[optPBE-vdW] Ni6Ge2Si (10-10) (P-62m), slab thickness = 16.7 Å: vacuum work function = 5.0 eV
[DFT (r2SCAN)] BaMgZnGa2 (100) (I-4m2), slab thickness = 4.5 Å: vacuum work function = 2.6 eV